We ran HSE06 at r²SCAN's lattice on H at an interstitial site next to a substitutional Se dopant (H_i–Se_Si) in Si (charge 0, C3v symmetry, local vibrational mode: the 2nd highest of 2, a bend or wag of H across its bond to Si, 2-fold degenerate) and found that its harmonic vibrational frequency (64-site supercell, single k-point) is 834 cm^-1.